First-principles data

Crystal, Symmetry, Case, Functional, Remark, Result
bare (100) face of TiN, -, "O atom (bonded to C, and to Ti of the surface; O-C 1.23 Å, O-surface Ti 2.11 Å) of intact adsorbed Mo(CO)6, coverage 0.86 per nm²", RPBE ΔSCF on r²SCAN+rVV10 geometries, not checked against measurements, O 1s XPS chemical shift (work function of the adsorbate-free surface added) from O bound to C in gas-phase molybdenum hexacarbonyl -5.24 eV
corundum (alumina), -, "nickel interstitial defect, charge 0, atom: O with 1 Ni at 1.84 Å and 3 Al at 1.84 to 1.91 Å, 1.8 Å from the defect", HSE06 ΔSCF on r²SCAN geometries, such values missed their lab check, ΔEB(O 1s) relative to the perfect crystal -0.37 eV
a-Al₂O₃/a-InGaZnO₄ stack, -, O atom (bonded to 3 Al at 1.80 to 1.91 Å; 1.9 Å from the defect's centre; 5.2 Å into the amorphous Al2O3 from the interface) at an O vacancy with added 2 F (charge 0; 5.6 Å into the amorphous Al2O3 from the interface) in a stack, HSE06 ΔSCF, atoms' shifts narrowly missed their lab check; one small model of the interface; the band offset between the layers probably has the wrong sign, ΔBE(O 1s) vs. the interior mean of defect-free amorphous InGaZnO₄ 1.13 eV
wurtzite zinc oxide, #186, "defect pair of a copper-on-zinc substitution and a missing oxygen atom, charge -1, atom: O with 3 Zn at 1.95 Å and 1 Cu at 2.16 Å, 2.2 Å from the defect", PBEsol ΔSCF on r²SCAN geometries, such values missed their lab check, ΔEB(O 1s) relative to the perfect crystal -0.84 eV
a-InGaZnO (In:Ga:Zn = 3:2:1), -, "O atom (neighbours Ga at 1.92 Å (which has 4 O), In at 2.16 Å (5 O), In at 2.17 Å (6 O), In at 2.31 Å (5 O); 1.73 Å from the defect) at an O vacancy holding one H (charge -1; as H on metal; the missing O was bonded to 2 In and 2 Ga; nearest metals In at 2.0 Å, In at 2.3 Å, Ga at 2.3 Å, Ga at 2.3 Å and In at 2.9 Å)", LAK ΔSCF on r²SCAN geometries, "not checked against measurements; a learned potential made the glass; it may ionize in a larger cell; metals trap two of the electrons, and in HSE06 such forms are almost never as stable as charge +1; without the cell's charged background, about 0.2 eV higher per unit of positive charge", oxygen 1s core-level binding energy minus its mean value in the film without defects -0.23 eV
amorphous InGaZnO4 (cooled at 3 K/ps), -, "O atom (of a hydroxyl; neighbours Zn at 1.97 Å (which has 4 O), Zn at 2.05 Å (4 O), In at 2.22 Å (5 O); H at 0.984 Å; 0.98 Å from the defect) at an O vacancy holding two H (charge +2; as one H on metal and a hydroxyl; the missing O was bonded to 3 Ga; nearest metals Ga at 1.6 Å, Ga at 2.1 Å, Ga at 2.7 Å, Ga at 2.9 Å and In at 3.4 Å)", LAK ΔSCF on r²SCAN geometries, "a learned potential made the glass; includes a lasting rearrangement of the glass; without the cell's charged background, about 0.2 eV higher per unit of positive charge", oxygen 1s core-level binding energy minus its mean value in the film without defects 1.38 eV
a-Al₂O₃/a-InGaZn₄O₇ stack, -, "O atom (bonded to 1 H at 0.96 Å, 1 Al at 1.90 Å and 1 In at 2.26 Å; bonded to the added H; 1.2 Å into the amorphous Al2O3 from the interface) at an O vacancy with added 2 H (charge +2; 0.1 Å into the amorphous Al2O3 from the interface) in a stack", HSE06 ΔSCF, atoms' shifts narrowly missed their lab check; one small model of the interface; includes a wider rearrangement of the stack; atoms move off their sites; includes this model's interface dipole, ΔBE(O 1s) vs. the interior mean of defect-free amorphous InGaZn₄O₇ 2.06 eV
"bare CoSi2(111), ending in a Si-Co-Si trilayer", -, "O atom (bonded to C, and to Si of the surface) of intact adsorbed COS, coverage 0.91 per nm²", RPBE ΔSCF on r²SCAN+rVV10 geometries, "not checked against measurements; at best metastable, as a reacted form is lower", ΔEB(O 1s) relative to C-bonded O in COS gas with the surface's pre-adsorption work function added -3.64 eV
Si₄O₅N₂ on (001) silicon, -, O atom (bonded to 3 Si at 1.74 to 1.80 Å; 0.1 Å from the defect's centre; 3.0 Å into the amorphous Si4O5N2 from the interface) at an N vacancy (charge +1; 3.0 Å into the amorphous Si4O5N2 from the interface) in a stack, HSE06 ΔSCF, atoms' shifts narrowly missed their lab check; one small model of the interface; atoms move off their sites, ΔBE(O 1s) vs. the interior mean of defect-free amorphous Si₄O₅N₂ 2.23 eV
clean W(110), -, "O atom (bonded to 3 W of the surface) of reacted acetic acid (split into C2H4O (on W) and O (on W)), coverage 0.88 per nm²", PBEsol ΔSCF on r²SCAN+rVV10 geometries, not checked against measurements; other products may be lower, ΔEB(O 1s) relative to C-bonded O in AcOH gas with the surface's pre-adsorption work function added -2.59 eV
a-InGaZnO (In:Ga:Zn = 2:1:1), -, "O atom (neighbours Ga at 1.92 Å (which has 5 O), In at 2.02 Å (5 O), In at 2.03 Å (6 O); 3.75 Å from the defect) at an O vacancy (charge 0; the missing O was bonded to 2 In, 1 Ga and 1 Zn; nearest metals Zn at 1.4 Å, In at 2.3 Å, In at 2.4 Å, Ga at 2.4 Å and Zn at 3.5 Å)", r²SCAN ΔSCF, not checked against measurements; a learned potential made the glass; it may ionize in a larger cell, oxygen 1s core-level binding energy minus its mean value in the film without defects -0.47 eV
α-cristobalite SiO₂(101) with 4.9 Q³ silanols/nm², -, "O atom (in C4H12NO3Si; bonded to H and O; donating an H bond to O) of the adsorbed product of the step O-SiMe2(NMe2)* + O3 → O-SiMe(NMe2)(CH2-OOOH)* (earlier: SiMe2(NMe2)2 binds at O-H and loses NMe2 as HNMe2), coverage 0.61 per nm²", r²SCAN ΔSCF on r²SCAN+rVV10 geometries, "not checked against measurements; the product may have lower forms; less sure, as electrons probably drifted into a level that the hole pulls down", O 1s BE shift (reference: O attached to O in O₃ vapor) -2.21 eV; final-state contribution ΔE_final to the O 1s BE shift from O bonded to a neighboring O in gaseous O₃ -1.27 eV